First-principles data

methylated a-SiO2 (SiOCH model) with 2.8 Si-CH3 and 1.4 OH per nm², hydridodimethylaluminium adsorbed, supercell area 1.45 nm², p_gas = 10 Pa; transition-state theory on r²SCAN+rVV10 (remark: not checked against measurements; one patch of a glass that a learned potential made; the slab may have a lower form); log10 of the equilibrium fractional coverage by the intact molecule, ignoring reactions (250 °C): -3.4